DFT results

* O$_{5}$Ta$_{2}$ (space group Pmm2): DFT (PBEsol) CBM effective mass 0.56 m0